First-principles data

Q: What does DFT-PBE give for Cl substituting for Se in Zn4S3Se (space group Amm2) (1 in 4)?
A: The a is 3.920 angstrom, the cell length b is 7.853 angstrom, the c is 11.11 angstrom, the doped-site bond distance d_avg, averaged over the 4 nearest neighbours is 2.603 angstrom and the per-atom volume change ΔV/V0 is 1.752 %.

Q: What does DFT-PBE give for rhombohedral ordered ScIn0.5Al0.5O3 (space group R3)?
A: The a is 5.277 angstrom, the c is 28.34 angstrom, the crystal density is 4.776 g cm⁻³, the mean distance to the closest neighbouring atom is 1.997 angstrom and the avg. distance from In to its 6 NNs is 2.216 angstrom.

Task: estimate the DFT-PBE result for a sheet of TaSe2.
Answer: a 3.473 angstrom and separation of the outermost nuclei along the surface normal 3.358 angstrom

Q: What does DFT-PBE give for the Na_Li defect in tetragonal gamma-lithium aluminate (1/8 substitution)?
A: The a is 5.260 angstrom, the c is 6.409 angstrom, the doped-site bond distance d_avg, averaged over the 4 nearest neighbours is 2.223 angstrom and the per-atom volume change ΔV/V0 is 2.906 %.